We ran PBEsol on tetragonal PbTiO3 in P4mm (+1% biaxial strain in the (110) plane) and found that its out-of-plane strain ε_⊥ for the (110) orientation is -0.534 %.

When MnSe in I-4m2 (+1% biaxial strain in the (110) plane) is calculated with LDA, the out-of-plane strain ε_⊥ for the (110) orientation is -1.537 %.

When TlSe-type InGaSe2 ((110) biaxial strain, ε = -1.5%) is calculated with r²SCAN, the out-of-plane strain ε_⊥ for the (110) orientation is 1.278 %.

We ran PBEsol on tetragonal As1 Ba1 Mn1 P1 in I4/mmm ((110) biaxial strain, ε = -1.6%) and found that its out-of-plane strain ε_⊥ for the (110) orientation is 0.834 %.

We ran PBE on ZrO2 in P42/nmc (-2.4% biaxial strain in the (110) plane) and found that its out-of-plane strain ε_⊥ for the (110) orientation is 0.983 %.

When tetragonal Co1 Pd1 Ru1 Si6 in I4mm ((110) biaxial strain, ε = +3.6%) is calculated with PBE, the out-of-plane strain ε_⊥ for the (110) orientation is -4.262 %.

When MnFePtNi9 in P4mm (-1% biaxial strain in the (110) plane) is calculated with PBE, the out-of-plane strain ε_⊥ for the (110) orientation is 0.723 %.

When anatase TiO2 in I41/amd (-3% biaxial strain in the (110) plane) is calculated with PBEsol, the out-of-plane strain ε_⊥ for the (110) orientation is 3.284 %.